compound & space group & case & functional & result \\
\hline
ordered Mg$_{0.5}$Zn$_{0.5}$O & - & (110) film, slab thickness ca. 8 Å, Miller indices {100} referred to the underlying cubic lattice & WC & electron affinity 3.28 eV \\
Cd$_{5}$HgS$_{6}$ & P3m1, No. 156 & neutral S monovacancy (site 2 of 6), 36 atoms per supercell, pure elements as reference & PET-OMat-S (machine-learned potential) & formation energy 2.75 eV \\
Mg2ZnO3 & I4/mmm & (001) surface, 19.0 Å film & PBE0@PBE & theoretical band gap 4.78 eV \\
W$_{3}$MoS$_{6}$Se$_{2}$ & Cm, No. 8 & - & PBE+D3(BJ) & mean spacing of the layers 6.132 Å \\